Calculated properties

indium zinc oxide (amorphous, 1 In per 5 Zn), Zn atom (bonded to 4 O; 3.92 Å from the defect) at an O vacancy holding one H (charge +1; as H on metal; the missing O was bonded to 4 Zn; nearest metals Zn at 2.0 Å, Zn at 2.1 Å, Zn at 2.2 Å, Zn at 2.6 Å and Zn at 3.6 Å) by HSE06 on r2SCAN geometries (remark: such values missed their lab check; a learned potential made the glass; includes a lasting rearrangement of the glass) => quadrupole coupling C_Q of ⁶⁷Zn -21.1 MHz